First-principles data

Zn6S2Te3Se (P1) by r2SCAN → hole mass (harmonic mean over directions) 0.324 m_e
S6SeTeZn8 (R3m, no. 160) by r2SCAN → hole mass (harmonic mean over directions) 0.323 m_e
CdCu2GeS3Te (Cm, no. 8) by HSE06 → hole mass (harmonic mean over directions) 0.379 m_e
S4Se2Sn3 (P3m1, no. 156) by MS-PBEl → hole mass (harmonic mean over directions) 0.598 m_e
AlBa2NbO6 (Fm-3m, no. 225) by PBEsol (remark: doubtful) → hole mass (harmonic mean over directions) 1.175 m_e
MgS8Si2Zn3 (R-3m, no. 166) by r2SCAN → hole mass (harmonic mean over directions) 0.539 m_e, highest zone-centre vibration of the computed cell 454.0 cm⁻¹, energy of mixing from Mg2SiS4 and Zn2SiS4 in the Fd-3m structure 2.527 meV/atom
AgAsCsK (Ama2, no. 40) by PBEsol → hole mass (harmonic mean over directions) 2.166 m_e, shear modulus (Hill average) 7.64 GPa, Young's modulus (Hill average) 20.33 GPa, highest zone-centre vibration of the computed cell 223.3 cm⁻¹, energy of mixing from Cs2AgAs and K2AgAs in the Cmcm structure 19.58 meV/atom, Poisson's ratio (Hill average) 0.330
MgLu2HfO6 (R-3) by r2SCAN (remark: doubtful) → hole mass (harmonic mean over directions) 3.783 m_e
LaScO3 (P21/m) by MS1 (remark: doubtful) → hole mass (harmonic mean over directions) 2.515 m_e
SrAl2O4 (P21/m) by PBEsol (remark: doubtful) → hole mass (harmonic mean over directions) 1.032 m_e
ZnGaAlSeS2Te (P1) by HSE06 (remark: doubtful) → hole mass (harmonic mean over directions) 0.784 m_e
In2Na2S3Te (C2, no. 5) by TASK → hole mass (harmonic mean over directions) 0.861 m_e
In2N3Sc (Imm2, no. 44) by r2SCAN → hole mass (harmonic mean over directions) 1.089 m_e
CsRbPdCl4 (Pmmm) by N12 (remark: doubtful) → hole mass (harmonic mean over directions) 5.361 m_e
ScAgSe2 (P2/m) by LDA → hole mass (harmonic mean over directions) 0.258 m_e
CdMgSe2Te2Zn2 (C2, no. 5) by PBEsol (remark: doubtful: the cell isn't fully relaxed) → hole mass (harmonic mean over directions) 0.224 m_e